| formula | space group | system | method | remark | result |
|---|---|---|---|---|---|
| CaPtSiGe2 | I4mm | - | hybrid DFT (HSE06) | - | average DOS within approximately ±0.4 eV of the Fermi level 0.263 states/eV per atom |
| SrZn2In | R3m | (11-20) surface, 4.4 Å film | PET-OMat-S (machine-learned potential) | - | specific surface energy 0.58 J m-2 |
| CoMn2 | No. 141 | - | MACE-MPA-0 (machine-learned potential) | not the ground state | Hill-averaged shear modulus G_H 97.79 GPa; isotropic Young's modulus in the Voigt–Reuss–Hill (VRH) scheme 236.6 GPa; C11 211.0 GPa; C12 117.5 GPa; C13 93.75 GPa; C33 195.5 GPa |
| Ru12RhPd | No. 10 | - | DFT (r2SCAN) | - | mean nearest-neighbour (NN) distance of palladium for a coordination number of 12 2.713 Å; mean nearest-neighbour (NN) distance of rhodium for a coordination number of 12 2.703 Å |
| PtPdAl | Pnma | neutral Al vacancy, 24-atom cell, from the pure elements | PET-MAD-S 1.6 (machine-learned potential) | - | formation enthalpy 3.15 eV |
| NbOCl2Br | No. 5 | neutral vacant Nb site, 30-atom supercell | GAM | doubtful | calculated max. energy gap near E_F 0.644 eV |
| Mn2TiS4 | C2/m | (010) surface, 6.6 Å film | hybrid DFT (HSE06) | doubtful: the result may owe much to the strain of another method's geometry | magnetic moment per atom 1.43 μ_B/atom |
| CuLi3Cl4(11-20) slab | No. 160 | 7.6 Å thick | HISS | - | calculated direct band gap 4.935 eV |
| InRhLa4 | No. 15 | - | optB88-vdW | - | average DOS within approximately ±0.4 eV of the Fermi level 1.099 states/eV per atom |
| GeGaSbSe | - | In substituting for Ge in a sheet, 1 in 9 | DFT (r2SCAN) | - | length of lattice vector a 3.947 Å; thickness between the outermost atoms 5.044 Å; average distance from the dopant site to its 4 nearest neighbors 2.744 Å; areal strain based on area per atom -0.684 % |
| MnV2Ti2(110) slab | No. 139 | 8.5 Å thick | DFT (PBEsol) | - | work function φ 4.69 eV |
| Pb2SSe | P4/mmm | neutral S vacancy, 32-atom cell, from the pure elements | DFT (PBEsol) | - | formation enthalpy 2.14 eV |
| Mo2Zr3HfSi4 | No. 38 | - | r²SCAN+SOC | - | cell volume per atom 17.0 Å³/atom |
| LaPdGa2Si | Imm2 | - | PET-MAD-S 1.6 (machine-learned potential) | without LO-TO splitting | ω_max(Γ) 305 cm-1 |
| Hg3CdTe4 | No. 115 | neutral vacant Hg site (site 2 of 2), 32-site supercell, all Δμ = 0 relative to the elemental phases | r²SCAN+D4 | - | formation enthalpy 1.60 eV |
| InYSe2S | No. 8 | - | PET-MAD-S 1.6+D3(BJ) (machine-learned potential) | - | Hill-averaged shear modulus G_H 17.75 GPa; isotropic Young's modulus in the Voigt–Reuss–Hill (VRH) scheme 45.76 GPa; highest phonon frequency at q = 0 for the cell used in the calculation 358.9 cm-1; mixing energy relative to YInSe3 and YInS3 in the P3m1 structure 16.34 meV/atom; polycrystalline Poisson's ratio ν (Hill average) 0.289 |